{"formula": "C40 VSi2 (0001) surface", "sg": "P6222", "case": "10.5 Å film", "xc": "DFT-LDA", "remark": "doubtful", "WF [eV]": 4.4, "measured": "VSi2 (P6222): work function 3.2 eV (298 K)"}
{"formula": "bcc Li (110) surface", "case": "9.7 Å film", "xc": "GGA-PBEsol", "WF [eV]": 3.3, "measured": "Li (Im-3m): work function 3 eV"}
{"formula": "PtSTe", "sg": "P63mc", "case": "2D sheet, 5 layers", "xc": "DFT-LDA", "remark": "doubtful", "WF [eV]": 4.5}
{"formula": "intermetallic PdAuSn8 (010) surface", "sg": "C222", "case": "17.4 Å film", "xc": "GGA-PBEsol", "WF [eV]": 4.1}